Simulation summary

According to DFT-r2SCAN, SrYZn (P4/nmm, no. 129) has a near-Fermi-level density of states (DOS, window half-width ≈ 0.2 eV) of 1.057 states/eV per atom, an intraband plasma frequency ωp (isotropic average) of 2.189 eV, an unscreened plasma energy in the basal plane of 2.507 eV, an unscreened plasma frequency along c of 1.344 eV, a product of resistivity and electron mean free path, averaged over directions of 27.84 10⁻¹⁶ Ω m² and a ρλ figure of merit for basal-plane transport of 22.28 10⁻¹⁶ Ω m².